Simulation summary

formula & space group & case & method & remark & result \\
\hline
isolated Al atom on free-standing monolayer 1H-MoS2 with one ring bounded by three vacant S columns & - & at the relaxed adatom position & r²SCAN+rVV10 & - & nearest-neighbor Al–S distance 2.49 Å \\
amorphous Ga-Zn oxide (Ga:Zn = 1:1) & - & O atom (bonded to 4 Zn; 3.96 Å from the defect) at an O vacancy (charge +2; the missing O was bonded to 4 Zn; nearest metals Zn at 1.8 Å, Zn at 2.1 Å, Zn at 2.4 Å, Zn at 2.5 Å and Ga at 3.0 Å) & r2SCAN & such values missed their lab check; a learned potential made the glass & C_Q(¹⁷O) 3.14 MHz; electric-field-gradient (EFG) asymmetry η 0.54 \\
CH3CH2CH2CH* → CH3CH2CH2C* + H*, Al/Cu-terminated θ-CuAl2(101) & - & - & optB88-vdW//rev-vdW-DF2 & not checked against measurements & ΔE_rxn (species adsorbed separately) 0.40 eV \\
near-interfacial V_O in an amorphous La2O3/SiO2 bilayer, both layers amorphous & - & interface 1, depth 4.4 Å into a-SiO2, 2 silicon neighbors & r2SCAN & one site in one model; includes a wider rearrangement of the stack; not converged with the cell's size; an unsure charge correction; the same calculation in HSE06 missed its lab check & defect effective U parameter centered on charge state +1 0.64 eV \\
α-quartz silicon(IV) oxide & P3221, no. 154 & Ge substitutional on Si adjacent to Cu in an interstitial position, charge 0, spin 1/2, about C1 symmetry, nucleus: Cu with 2 O at 1.93 to 1.98 Å and 1 Ge at 2.33 Å, part of the defect and with the most spin & HSE06 & transition-metal guests' couplings missed their lab check; this charge is never the stable one; much of the isotropic part may be the PAW potential's error; the orbital term is left out, and may be large & ⁶³Cu HFC principal component of least magnitude -27.7 MHz; principal value of A(⁶³Cu) with the second-largest magnitude 226 MHz; largest-magnitude principal ⁶³Cu HFCC 276 MHz; A_iso^core(⁶³Cu) -48.0 MHz \\
O(2×1)/W(110) with threefold-hollow adsorption at θ_O = 0.5 & - & surface W atom (bonded to O and 10 W, and to 2 O of the adsorbate; 1.1 Å below the adsorbate-free surface's top heavy atom) beside reacted RuO4 (split into O2Ru (on W) and 2 × O (on W)), adsorbate coverage of 0.88 per nm² & RPBE ΔSCF on r²SCAN+rVV10 geometries & its lab check passed, but had no case like this; other products may be lower & W 4f7/2 core-level binding energy (CLBE, Fermi-level reference, aligned to one measured peak) 31.91 eV; W 4f7/2 core-level shift with respect to the substrate line 0.52 eV \\
single N atom on CoAl(110) (Al/Co termination) with 5.5 preadsorbed Al(CH3) per nm² & - & surface cell area 0.91 nm² & rev-vdW-DF2 & - & shortest interfacial N–Co bond, adsorbate N to surface Co 1.76 Å; shortest interfacial N–Al bond, adsorbate N to surface Al 1.99 Å \\
Ge dangling bond back-bonded to two Ge and one O near the SiO2/Ge(001) interface & - & 0.6 Å into the Ge from interface 1, total charge 0, reaction: Ge• + HCl → Ge-Cl + H & r2SCAN & one path at one site in one model; a route with other bond changes is lower; the released atom ends up bonded, not free; an end point may not be fully relaxed; may include a change elsewhere in the stack; more than one step, with one saddle converged; the path dips below its start; not checked against measurements & Ea (forward) 1.27 eV \\
nitrogen substituting for oxygen together with added hydrogen near the amorphous Al2O3/amorphous InGaZnO4 interface & - & z = 6.6 Å into amorphous InGaZnO4, with z = 0 at interface 2 & r2SCAN & one site in one model; includes a wider rearrangement of the stack; an unsure charge correction; the passivant doesn't stay bonded at the defect; its depth differs with its charge; not checked against measurements & binding energy versus interstitial H 4.7 Å into amorphous InGaZnO4, positive if bound, p-type limit with EF at the a-InGaZnO4 VBM -0.18 eV; E_bind (> 0 if bound) relative to interstitial H 4.7 Å into amorphous InGaZnO4, EF at mid-gap (a-InGaZnO4) -0.18 eV \\
W vacancy near the interface of amorphous HfO2 on monolayer WS2 & - & in monolayer WS2, 3.1 Å from interface 2, coordinated by 6 S & HISS & one site in one model; one charge is only metastable; includes a wider rearrangement of the stack; not converged with the cell's size; a broken-symmetry spin state; the same calculation in HSE06 missed its lab check & trap energy above the valence band of 1L WS2, +4/+3 transition -0.29 eV \\
a bilayer of MoSiGeN4 (N-Ge-N-Mo-N-Si-N from the bottom) on MoSiGeN4 (N-Si-N-Mo-N-Ge-N from the bottom) with its upper layer shifted 5/12 of the cell's long diagonal from AbBcBbA AbBcBbA stacking & - & sites lettered from the bottom, anions in capitals, AbBcBbA BcCaCcB is at 1/3 & r²SCAN+rVV10 & not checked against measurements & E − E(AbBcBbA BcCaCcB) 8.57 meV per unit cell; interlayer separation measured between the facing planes of atoms 2.889 Å; potential step (top vacuum minus bottom vacuum) 61.2 mV \\
bare (0001)-oriented cobalt surface & - & Cl atom (bonded to W, and to 2 Co of the surface; one of 3 alike) of intact adsorbed WCl5, adsorbate coverage of 1.19 per nm² & PBEsol ΔSCF on r²SCAN+rVV10 geometries & not checked against measurements & Cl 2p3/2 binding energy shift relative to Cl bonded to H in gas-phase HCl (work function of the adsorbate-free surface added) -3.20 eV \\
alpha-aluminium trifluoride & R-3c, no. 167 & Ar in an interstitial position & HSE06 & a lower state may be missing; the carriers may be the host's own; a charge may not be stable; a further charge may be stable; this method missed its lab check & highest stable charge state 1 e \\
gaseous BMe2(dmae) & - & name: (2-dimethylaminoethoxy)dimethylborane & G0W0@ωB97X-D3(BJ)//ωB97X-D3(BJ) & - & electron binding energy of occupied level 7, numbered downward from the highest with degenerate levels taken together 13.2 eV; electron binding energy of occupied level 8, numbered downward from the highest with degenerate levels taken together 13.4 eV; electron binding energy of occupied level 9, numbered downward from the highest with degenerate levels taken together 13.5 eV; electron binding energy of occupied level 10, numbered downward from the highest with degenerate levels taken together 13.9 eV; electron binding energy of occupied level 11, numbered downward from the highest with degenerate levels taken together 14.7 eV; electron binding energy of occupied level 12, numbered downward from the highest with degenerate levels taken together 15.0 eV \\
2H-aluminium nitride & - & B substitutional on Al adjacent to a N self-interstitial, charge +3, Cs symmetry, local vibrational mode: the 3rd highest of 5, shared by the defect's N and B & r2SCAN & the structure may be metastable in r2SCAN & isotopic shift in harmonic frequency on replacing the defect's ¹⁴N with ¹⁵N -20.9 cm⁻¹; change in harmonic wavenumber when the defect's boron-11 atom is replaced by boron-10 9.2 cm⁻¹; harmonic isotopic shift on substituting ¹⁵N for ¹⁴N at a site 1.30 Å from the defect's N -7.6 cm⁻¹ \\
bare (111)-oriented iridium surface & - & ordered monolayer of the sulfonic acid C8H18O3S (R-SO3H → RSO3* + ½ H2, R = octyl), packing density 5.24 molecules/nm², 1 per supercell & rev-vdW-DF2 & this kind of calculation missed its lab check & adlayer thickness from the outermost atom of the uncoated surface to that of the adsorbates, disregarding hydrogen 12.0 Å \\
monoclinic hafnium(IV) oxide & - & oxygen divacancy, 4-fold Hf-coordinated O site (mean distance 2.20 Å) and 3-fold Hf-coordinated O site (mean distance 2.08 Å), total magnetic moment 1 μB for q = +1 and 0 μB for q = 0 & r2SCAN & such barriers missed their lab check, and real ones can be far lower & electron capture barrier Eb (classical, CCD, initial charge state q = +1) 0.09 eV; electron capture barrier from Marcus theory (initial charge state +1) 0.07 eV \\
rock-salt magnesium monoxide & - & Na substitutional on Mg adjacent to a Ti substitutional on Mg, charge -1, spin 1, about C2v symmetry, nucleus: Ti with 6 O at 2.13 to 2.20 Å, part of the defect and with the most spin & r²SCAN on HSE06 geometries & not checked against measurements & ⁴⁷Ti QCC -36.2 MHz \\
free-standing (0001) film of 4 cation layers cut from hexagonal (P-3m1) La2O3 & - & orientation referred to a 3.9 Å × 3.9 Å × 6.1 Å cell, 2×2 periodic cell, after adsorption of 3 NH3 per 53 Å² on each face & r²SCAN+rVV10 & not checked against measurements & average bond length in cation layer 1 from the surface (averaged over both surfaces) 2.449 Å; average bond length in cation layer 2 from the surface (averaged over both surfaces) 2.446 Å \\
amorphous In-Ga-Zn oxide (In:Ga:Zn = 2:1:2) & - & Ga atom (bonded to 4 O; 3.10 Å from the defect) at interstitial H (charge -1; as H on metal; nearest metals Zn at 1.7 Å, Ga at 2.0 Å, Zn at 2.0 Å, Ga at 3.1 Å and Zn at 3.2 Å) & LAK on r²SCAN geometries & such values missed their lab check; a learned potential made the glass; usually not the lowest form at this charge & ⁷¹Ga quadrupolar coupling constant C_Q -7.1 MHz \\
bare Ru(0001) & - & band of the skeletal bend at C bonded to O and Ru (mixed with the skeletal bend at Ru bonded to C and 9 Ru; 2 modes per cell) at the reacting site after the step W(CO)6 → W(CO)5* + CO*, 1.0 nm² cell & rev-vdW-DF2 & not checked against measurements; the product may have lower forms & IR intensity per cell with the field normal to the surface 0.1 km/mol \\
diamond cubic elemental silicon & - & Ga at a substitutional site adjacent to Cr in an interstitial position, charge 0, spin 5/2, about C3v symmetry, nucleus: Si with 4 Si at 2.35 to 2.42 Å and 1 Cr at 2.76 Å, 2.76 Å from the atom with the most spin, mean of 3 alike & DD-PBE0 on HSE06 geometries & - & N↑ − N↓ in the atom's Voronoi cell 0.063 electrons \\
a-In–Ga–Zn–O with cation ratio In:Ga:Zn = 2:1:3 & - & O atom (bonded to 2 In and 2 Zn at 1.94 to 2.28 Å), quenched structure 4, no defects & HSE06 on r²SCAN geometries & such values missed their lab check; a learned potential made the glass & C_Q(¹⁷O) 2.48 MHz \\
wurtzite GaN & P63mc & Zn on Ga's site next to Zn on Ga's site, charge 0, spin 1, about Cs symmetry, nucleus: Ga with 4 N at 1.92 to 1.97 Å, 3.3 Å from the atom with the most spin & HSE06 & probably depends on the cell's size; the isotropic part lacks core polarization & ⁶⁹Ga isotropic hyperfine coupling -19.3 MHz; ⁶⁹Ga anisotropic hyperfine parameter b (A∥ = a + 2b) 0.61 MHz \\
a-In–Ga–Zn–O with cation ratio In:Ga:Zn = 3:2:1 & - & O atom (bonded to 3 In and 1 Zn; 2.69 Å from the defect) at an O vacancy (charge 0; the missing O was bonded to 3 In; nearest metals In at 1.7 Å, In at 2.0 Å, In at 2.3 Å, Ga at 3.0 Å and Ga at 3.5 Å) & HSE06 on r²SCAN geometries & such values missed their lab check; a learned potential made the glass & C_Q(¹⁷O) 3.57 MHz \\
H-free amorphous silicon oxycarbide with 9 at.% C (Si42C10O64 model) & - & reaction Si-C + HCl → Si-Cl + H-C of one molecule with one Si-C bond, for one 1.88 Å bond picked to give a low-energy transition state, where C bonded to 4 Si (at 87°, 109° and 139° to the bond) is displaced from Si bonded to 2 O and 2 C & transition-state theory on r²SCAN+rVV10 & not checked against measurements; the glass is a bond-switching model; rough, as the saddle's unstable mode wasn't resolved; no tunnelling or back reaction & log₁₀ A (pre-exponential factor A in s⁻¹, with zero-point correction, 900 °C) 11.7 \\
Si–O bond cleavage in Si(OSiH3)(OH)F-OSiH3 (SiO2 cluster model) by two HF molecules in aqueous solution & - & with 3 extra waters treated explicitly, 1 mol L⁻¹ preassembled etchant, via an associative path other than the lowest path identified & ωB97M-V/SMD//B3LYP-D4 & this method missed its lab check & Gibbs free energy of activation ΔG‡ at 25 °C for the greatest climb from the reactants or any previously reached minimum 48.1 kJ/mol \\
gaseous Hf(OMe)4(AsH3) & - & name: (arsine)tetramethoxohafnium & G0W0@ωB97X-D3(BJ)//ωB97X-D3(BJ) & not checked against measurements & electron binding energy of occupied level 13, numbered downward from the highest with degenerate levels taken together 21.1 eV; electron binding energy of occupied level 14, numbered downward from the highest with degenerate levels taken together 21.5 eV; electron binding energy of occupied level 15, numbered downward from the highest with degenerate levels taken together 29.6 eV \\
In-Zn-O in the amorphous phase (In:Zn at. ratio 1:3) & - & Zn atom (bonded to 4 O; 2.90 Å from the defect) at an O vacancy (charge 0; the missing O was bonded to 2 In and 2 Zn; nearest metals In at 1.5 Å, In at 2.0 Å, Zn at 2.5 Å, Zn at 2.9 Å and Zn at 3.0 Å) & HSE06 on r²SCAN geometries & such values missed their lab check; a learned potential made the glass; includes a lasting rearrangement of the glass & ⁶⁷Zn quadrupolar coupling constant C_Q -17.2 MHz \\
CH3C(CH)(CH2)NH2(ads) → CH3C(C)(CH2)NH2(ads) + H(ads) on the Pt(111) surface & - & - & harmonic transition-state theory on rev-vdW-DF2 & this method missed its lab check on barriers & log10 k_fwd (s⁻¹) at 200 °C 7.2; log10 k_fwd (s⁻¹) at 300 °C 8.3; log10 k_fwd (s⁻¹) at 400 °C 9.1; log10 of the reverse rate constant in s⁻¹ at 300 °C, per site at unit coverages 6.8 \\
NO adsorbed on Mo(110) precovered with 2.3 (Cp) per nm² & - & 1.75 nm² cell & r²SCAN+rVV10//rev-vdW-DF2 & the same calculation in rev-vdW-DF2 missed its lab check on clean surfaces & Ead (negative = bound) -4.13 eV \\
CuAu-type As2GaIn & - & Rh substitutional on Ga, spin-polarized, total moment 1 μB at charge state +1 and 2 μB at charge state 0 & HSE06 & the spin is unsure; such values missed their lab check & photoluminescence linewidth at 0 K for recombination of a conduction-band electron with the defect in charge state +1 0.11 eV \\